Calculated properties

Ga5PAs3Sb (space group Imm2), on the lattice of Al5PAs3Sb by HSEsol → computed energy gap 1.00 eV